First-principles data

| Formula | Space group | Case | Functional | Remark | Result |
|---|---|---|---|---|---|
| bixbyite indium(III) oxide | Ia-3, no. 206 | Si hopping between interstitial positions, path: the lowest for long-range travel, charge +4 | r2SCAN | not checked against measurements | migration barrier at a hydrostatic volumetric strain of -1.5% 2.237 eV; migration barrier at a hydrostatic volumetric strain of +1.5% 2.449 eV; E<sub>m</sub> at -2% biaxial (001) in-plane strain, most favourable orientation 2.095 eV; E<sub>m</sub> at +2% biaxial (001) in-plane strain, most favourable orientation 2.254 eV; diffusion barrier for the most favourable orientation under uniaxial [110] loading, strain -1% 2.235 eV; diffusion barrier for the most favourable orientation under uniaxial [110] loading, strain +1% 2.354 eV |
| beta-gallium(III) oxide | C2/m, no. 12 | N hopping between interstitial positions, path: the lowest for long-range travel along one line, charge +3 | r2SCAN | a rival form or path lies close; not checked against measurements | migration barrier at a hydrostatic volumetric strain of -1.5% 0.623 eV; migration barrier at a hydrostatic volumetric strain of +1.5% 0.624 eV; activation energy for migration under -2% biaxial strain in the (001) plane 0.741 eV; migration energy at -1% strain under uniaxial stress along [100] 0.600 eV; migration energy at +1% strain under uniaxial stress along [100] 0.637 eV |
| zircon-type hafnium silicate | - | In hopping between interstitial positions, path: the lowest for long-range travel along one line, charge +3 | r2SCAN | a rival form or path lies close; not checked against measurements | migration barrier at a hydrostatic volumetric strain of -1.5% 0.274 eV; migration barrier at a hydrostatic volumetric strain of +1.5% 0.288 eV; activation energy for migration under -2% biaxial strain in the (001) plane 0.736 eV; migration energy at -1% strain under uniaxial stress along [100] 0.394 eV; migration energy at +1% strain under uniaxial stress along [100] 0.158 eV |
| C | Fd-3m | Mg migration by the interstitial mechanism, path: the lowest for long-range travel, charge +2 | r2SCAN | this method missed its lab check | migration barrier at a hydrostatic volumetric strain of -1.5% 2.090 eV; migration barrier at a hydrostatic volumetric strain of +1.5% 1.975 eV; E<sub>m</sub> at -2% biaxial (001) in-plane strain, most favourable orientation 2.163 eV; E<sub>m</sub> at +2% biaxial (001) in-plane strain, most favourable orientation 1.891 eV; diffusion barrier for the most favourable orientation under uniaxial [110] loading, strain -1% 1.920 eV; diffusion barrier for the most favourable orientation under uniaxial [110] loading, strain +1% 1.857 eV |
| β-silicon nitride | - | H hopping between interstitial positions, path: the lowest for long-range travel along one line, charge +1 | r2SCAN | not checked against measurements | migration barrier at a hydrostatic volumetric strain of -1.5% 1.210 eV; migration barrier at a hydrostatic volumetric strain of +1.5% 1.253 eV; activation energy for migration under -2% biaxial strain in the (001) plane 1.229 eV; activation energy for migration under +2% biaxial strain in the (001) plane 1.270 eV; diffusion barrier for the most favourable orientation under uniaxial [100] loading, strain -1% 1.197 eV; diffusion barrier for the most favourable orientation under uniaxial [100] loading, strain +1% 1.201 eV |
| sinoite (disilicon dinitride oxide) | - | Al hopping between interstitial positions, path: the lowest for long-range travel along one line, charge +1 | r2SCAN | not checked against measurements | migration barrier at a hydrostatic volumetric strain of -1.5% 0.728 eV; migration barrier at a hydrostatic volumetric strain of +1.5% 0.731 eV; activation energy for migration under -2% biaxial strain in the (001) plane 0.907 eV; activation energy for migration under +2% biaxial strain in the (001) plane 0.699 eV; migration energy at -1% strain under uniaxial stress along [100] 0.716 eV; migration energy at +1% strain under uniaxial stress along [100] 0.732 eV |
| Cu | Fm-3m | Pt migration by the vacancy mechanism, path: the lowest for long-range travel, on Cu's site, paired with a vacancy of Cu | PBEsol | this method missed its lab check | migration barrier at a hydrostatic volumetric strain of -1.5% 1.206 eV; migration barrier at a hydrostatic volumetric strain of +1.5% 1.184 eV; E<sub>m</sub> at -2% biaxial (111) in-plane strain, most favourable orientation 1.173 eV; E<sub>m</sub> at +2% biaxial (111) in-plane strain, most favourable orientation 1.109 eV; diffusion barrier for the most favourable orientation under uniaxial [100] loading, strain -1% 1.160 eV; diffusion barrier for the most favourable orientation under uniaxial [100] loading, strain +1% 1.126 eV |
| silicon | - | Sb–vacancy pair moving on the Si sublattice, path: the lowest for long-range travel, charge +1 | r2SCAN | a rival form or path lies close; a doubtful electronic state; this method missed its lab check | migration barrier at a hydrostatic volumetric strain of -1.5% 1.003 eV; diffusion barrier for the most favourable orientation under uniaxial [110] loading, strain +1% 0.997 eV |
| 4H-silicon carbide | - | Be hopping between interstitial positions, path: the lowest for long-range travel within one plane, charge +2 | r2SCAN | not checked against measurements | migration barrier at a hydrostatic volumetric strain of -1.5% 1.991 eV; migration barrier at a hydrostatic volumetric strain of +1.5% 1.879 eV; activation energy for migration under -2% biaxial strain in the (001) plane 1.989 eV; activation energy for migration under +2% biaxial strain in the (001) plane 1.904 eV; diffusion barrier for the most favourable orientation under uniaxial [100] loading, strain -1% 1.938 eV; diffusion barrier for the most favourable orientation under uniaxial [100] loading, strain +1% 1.917 eV |
| rhodium metal | - | Ag–vacancy pair moving on the Rh sublattice, path: the lowest for long-range travel | PBEsol | this method missed its lab check | migration barrier at a hydrostatic volumetric strain of -1.5% 2.108 eV; migration barrier at a hydrostatic volumetric strain of +1.5% 1.956 eV; E<sub>m</sub> at -2% biaxial (111) in-plane strain, most favourable orientation 2.103 eV; E<sub>m</sub> at +2% biaxial (111) in-plane strain, most favourable orientation 1.840 eV; diffusion barrier for the most favourable orientation under uniaxial [100] loading, strain -1% 1.981 eV; diffusion barrier for the most favourable orientation under uniaxial [100] loading, strain +1% 1.908 eV |
| HfZrO4 | Pc | Br migration by the interstitial mechanism, an ordered alloy, path: the lowest for long-range travel along one line, charge +1 | r2SCAN | a rival form or path lies close; not checked against measurements | migration barrier at a hydrostatic volumetric strain of -1.5% 1.099 eV; migration barrier at a hydrostatic volumetric strain of +1.5% 1.155 eV; activation energy for migration under -2% biaxial strain in the (001) plane 0.858 eV; activation energy for migration under +2% biaxial strain in the (001) plane 1.342 eV; migration energy at -1% strain under uniaxial stress along [100] 1.092 eV; migration energy at +1% strain under uniaxial stress along [100] 1.158 eV |
| monoclinic zirconium dioxide | P2<sub>1</sub>/c, no. 14 | Nb–vacancy pair moving on the Zr sublattice, path: the lowest for long-range travel along one line, charge -3 | r2SCAN | a rival form or path lies close; not checked against measurements | migration barrier at a hydrostatic volumetric strain of -1.5% 3.204 eV; migration barrier at a hydrostatic volumetric strain of +1.5% 3.008 eV; activation energy for migration under +2% biaxial strain in the (001) plane 3.158 eV; migration energy at -1% strain under uniaxial stress along [100] 3.180 eV; migration energy at +1% strain under uniaxial stress along [100] 3.048 eV |
| copper(I) oxide | Pn-3m, no. 224 | In hopping between interstitial positions, path: the lowest for long-range travel, charge +1 | r2SCAN | a rival form or path lies close; not checked against measurements | migration barrier at a hydrostatic volumetric strain of -1.5% 0.304 eV; migration barrier at a hydrostatic volumetric strain of +1.5% 0.532 eV; E<sub>m</sub> at -2% biaxial (001) in-plane strain, most favourable orientation 0.286 eV; E<sub>m</sub> at +2% biaxial (001) in-plane strain, most favourable orientation 0.323 eV; diffusion barrier for the most favourable orientation under uniaxial [110] loading, strain -1% 0.402 eV; diffusion barrier for the most favourable orientation under uniaxial [110] loading, strain +1% 0.380 eV |
| zinc selenide | - | H hopping between interstitial positions, path: the lowest for long-range travel, charge +1 | r2SCAN | not checked against measurements | migration barrier at a hydrostatic volumetric strain of -1.5% 0.498 eV; migration barrier at a hydrostatic volumetric strain of +1.5% 0.574 eV; E<sub>m</sub> at +2% biaxial (001) in-plane strain, most favourable orientation 0.551 eV; diffusion barrier for the most favourable orientation under uniaxial [110] loading, strain -1% 0.489 eV; diffusion barrier for the most favourable orientation under uniaxial [110] loading, strain +1% 0.548 eV |
| hcp cobalt | P6<sub>3</sub>/mmc, no. 194 | Sn–vacancy pair moving on the Co sublattice, path: the lowest for long-range travel | RPBE | a rival form or path lies close; this method missed its lab check | migration barrier at a hydrostatic volumetric strain of -1.5% 1.159 eV; migration barrier at a hydrostatic volumetric strain of +1.5% 1.078 eV; activation energy for migration under -2% biaxial strain in the (001) plane 1.246 eV; activation energy for migration under +2% biaxial strain in the (001) plane 0.978 eV; diffusion barrier for the most favourable orientation under uniaxial [100] loading, strain -1% 1.122 eV; diffusion barrier for the most favourable orientation under uniaxial [100] loading, strain +1% 1.089 eV |
| monoclinic hafnia | - | Mn hopping between interstitial positions, path: the lowest for long-range travel within one plane, charge +3 | r2SCAN | a rival form or path lies close; the supercell may bias an open shell's anisotropy; not checked against measurements | migration barrier at a hydrostatic volumetric strain of -1.5% 3.320 eV; migration barrier at a hydrostatic volumetric strain of +1.5% 2.683 eV; activation energy for migration under -2% biaxial strain in the (001) plane 3.049 eV; activation energy for migration under +2% biaxial strain in the (001) plane 2.966 eV; migration energy at -1% strain under uniaxial stress along [100] 3.086 eV; migration energy at +1% strain under uniaxial stress along [100] 2.921 eV |
| cubic Sc2O3 | Ia-3 | F migration by the interstitial mechanism, path: the lowest for long-range travel, charge -1 | r2SCAN | not checked against measurements | migration barrier at a hydrostatic volumetric strain of -1.5% 2.099 eV; migration barrier at a hydrostatic volumetric strain of +1.5% 2.058 eV; E<sub>m</sub> at -2% biaxial (001) in-plane strain, most favourable orientation 1.871 eV; E<sub>m</sub> at +2% biaxial (001) in-plane strain, most favourable orientation 1.887 eV; diffusion barrier for the most favourable orientation under uniaxial [110] loading, strain -1% 2.063 eV; diffusion barrier for the most favourable orientation under uniaxial [110] loading, strain +1% 2.068 eV |
| zinc oxide | - | Na–vacancy pair moving on the Zn sublattice, path: the lowest for long-range travel within one plane, charge -3 | r2SCAN | the pair may not be bound; a rival form or path lies close; not checked against measurements | migration barrier at a hydrostatic volumetric strain of -1.5% 1.103 eV; migration barrier at a hydrostatic volumetric strain of +1.5% 1.230 eV; activation energy for migration under -2% biaxial strain in the (001) plane 1.034 eV; activation energy for migration under +2% biaxial strain in the (001) plane 1.315 eV; diffusion barrier for the most favourable orientation under uniaxial [100] loading, strain -1% 1.091 eV; diffusion barrier for the most favourable orientation under uniaxial [100] loading, strain +1% 1.132 eV |
| gallium nitride | - | Cl hopping between interstitial positions, path: the lowest for long-range travel, charge +1 | r2SCAN | a rival form or path lies close; not checked against measurements | migration barrier at a hydrostatic volumetric strain of -1.5% 1.048 eV; migration barrier at a hydrostatic volumetric strain of +1.5% 1.005 eV; activation energy for migration under -2% biaxial strain in the (001) plane 1.546 eV; diffusion barrier for the most favourable orientation under uniaxial [100] loading, strain -1% 1.048 eV |
| gold | - | H hopping between interstitial positions, path: the lowest for long-range travel | PBEsol | this method missed its lab check | migration barrier at a hydrostatic volumetric strain of -1.5% 0.091 eV; migration barrier at a hydrostatic volumetric strain of +1.5% 0.120 eV; E<sub>m</sub> at -2% biaxial (111) in-plane strain, most favourable orientation 0.098 eV; E<sub>m</sub> at +2% biaxial (111) in-plane strain, most favourable orientation 0.117 eV; diffusion barrier for the most favourable orientation under uniaxial [100] loading, strain -1% 0.101 eV; diffusion barrier for the most favourable orientation under uniaxial [100] loading, strain +1% 0.104 eV |
| zinc blende SiGe | - | Br hopping between interstitial positions, an ordered alloy, path: the lowest for long-range travel, charge -1 | r2SCAN | a rival form or path lies close; not checked against measurements | migration barrier at a hydrostatic volumetric strain of -1.5% 1.369 eV; migration barrier at a hydrostatic volumetric strain of +1.5% 1.337 eV; E<sub>m</sub> at -2% biaxial (001) in-plane strain, most favourable orientation 1.267 eV; diffusion barrier for the most favourable orientation under uniaxial [110] loading, strain -1% 1.349 eV; diffusion barrier for the most favourable orientation under uniaxial [110] loading, strain +1% 1.365 eV |
| theta-aluminum oxide | - | Na hopping between interstitial positions, path: the lowest for long-range travel along one line, charge +1 | r2SCAN | a rival form or path lies close; not checked against measurements | migration barrier at a hydrostatic volumetric strain of -1.5% 0.387 eV; migration barrier at a hydrostatic volumetric strain of +1.5% 0.347 eV; activation energy for migration under -2% biaxial strain in the (001) plane 0.352 eV; activation energy for migration under +2% biaxial strain in the (001) plane 0.363 eV; migration energy at -1% strain under uniaxial stress along [100] 0.337 eV; migration energy at +1% strain under uniaxial stress along [100] 0.398 eV |